DFT results

Tl2U3OsO12 (Cm) by r²SCAN -> average QTAIM charge of Tl 0.84 e, average QTAIM charge of U 2.98 e, average QTAIM charge of Os 2.49 e, average QTAIM charge of O -1.09 e
Mg2Pd2Al3 (C2/m) by r²SCAN -> average QTAIM charge of Mg 1.58 e, average QTAIM charge of Pd -3.21 e, average QTAIM charge of Al 1.09 e
NiO (Fm-3m) by r2SCAN+U -> average QTAIM charge of Ni 1.30 e, average QTAIM charge of O -1.30 e
Ca6SbAs2I3 (C2/m) by r2SCAN+rVV10 -> average QTAIM charge of Ca 1.45 e, average QTAIM charge of Sb -1.98 e, average QTAIM charge of As -2.04 e, average QTAIM charge of I -0.87 e